Simulation summary

OH-terminated α-cristobalite SiO$_{2}$(101) bearing 4.9 single Si–OH groups per square nanometer, N atom (in C6H19AlHfN3O2; bonded to 2 C and Hf; one of 3 alike) of the adsorbed product of the step Al-O-H* + Hf(NMe2)4 → Al-O-Hf(NMe2)3* + HNMe2 (earlier: AlMe3 monomer binds at O-H and loses Me as CH4, then H2O replaces the grafted group's Me with OH, releasing CH4 (twice)), surface coverage 0.61 nm⁻² by HSE06 ΔSCF on r2SCAN+rVV10 geometries (remark: its lab check passed, but had no case like this; the product may have lower forms) -> nitrogen 1s ionisation energy referred to the adsorbate-free surface's vacuum level after calibration against a single measured line 403.37 eV
β-Si3N4(0001) with 6.0 NH2 and 6.0 NH per nm², surface N atom (bonded to 2 H, and to C of the adsorbate; accepting an H bond from N; 1.5 Å above the adsorbate-free surface's top heavy atom) beside reacted butanal (turned into C4H10NO (with NH2 from the slab, on Si)), coverage 0.67 per nm² by HSE06 ΔSCF on r2SCAN+rVV10 geometries (remark: its lab check passed, but had no case like this; other products may be lower) -> nitrogen 1s ionisation energy referred to the adsorbate-free surface's vacuum level after calibration against a single measured line 403.58 eV, ΔBE(N 1s) vs. the substrate peak 3.14 eV
OH-terminated amorphous HfO$_{2}$ (6.7 OH nm⁻²), N atom (bonded to 2 C) of intact adsorbed 1,2,4-triazole, surface coverage 0.84 nm⁻² by HSE06 ΔSCF on r2SCAN+rVV10 geometries (remark: its lab check passed, but had no case like this; one small patch, and a learned potential made the glass) -> nitrogen 1s ionisation energy referred to the adsorbate-free surface's vacuum level after calibration against a single measured line 404.27 eV
Ru(0001), with a quarter layer of O in hcp hollows (2×2), N atom (bonded to 3 Ru of the surface) of adsorbed atomic N, coverage 0.99 per nm² by RPBE ΔSCF on r2SCAN+rVV10 geometries -> binding energy E$_{b}$ of the nitrogen 1s level with respect to the Fermi energy after calibration to one experimental line 396.97 eV